Computed values

crystal & case & method & remark & result \\
\hline
fluorine-terminated m-ZrO2(-111) with a F surface density of 18.0 nm⁻² & ligand transfer F* + AlCl(CH3)2 → Cl* + AlF(CH3)2, which hands Cl to a top Zr atom (originally bonded to 5 F and 3 O; already with 1 Cl in place of as many F), 1.33 nm² supercell & RPBE//r2SCAN+rVV10 & not checked against measurements; the ligand ends on another atom; the starting surface has a lower form; the surface is metastable, as it has a lower form & reaction energy (from the separated reactants to the separated products) 0.20 eV; desorption energy of the gaseous product -0.43 eV \\
reaction Al(CH3)3* → Al(CH3)2* + CH3* on Al-terminated γ-TiAl(110) precovered with 4.4 N(CH3)2 per nm² & supercell area of 1.37 nm² & r2SCAN+rVV10//rev-vdW-DF2 & this method puts whole depositions too far uphill; an adsorbed state may be short-lived; it may split as it lands; the layer rearranges into a higher form than its reference, and a lower one may exist; the slab's lower magnetic state isn't used & reaction energy (each species adsorbed separately) -0.17 eV \\